{"formula": "reaction 5/2 ZrBr4(g) + Si2Cl6(g) + 5 H2(g) → ZrSi2(s) + 3/2 ZrCl4(g) + 10 HBr(g)", "xc": "rev-vdW-DF2", "remark": "this method missed its lab check, putting depositions too far uphill", "ΔE_elec of reaction [eV]": 7.90, "reaction free energy ΔG(T = 200 °C, p_i = 1 bar for each gas) [eV]": 5.63, "reaction free energy ΔG(T = 300 °C, p_i = 1 bar for each gas) [eV]": 5.19, "reaction free energy ΔG(T = 400 °C, p_i = 1 bar for each gas) [eV]": 4.77}